DFT results

PBEsol run on Ba2LaSbO6 (space group C2/m), at 6 GPa finished: volume per atom = 15.3 Å^3/atom
PBE run on InAl₃O₆ (space group Cm), in the unit cell of InGa₃O₆ finished: hole effective mass (harmonic mean over directions) = 5.115 m_0
PBE run on hcp Co (space group P63/mmc), +2% biaxial strain in the (0001) plane (remark: doubtful) finished: Fermi-surface average of vF = 3.426 10⁵ m/s
PBE run on SiGeO₄ (space group I4̄m2) finished: formation energy = -1.99 eV per atom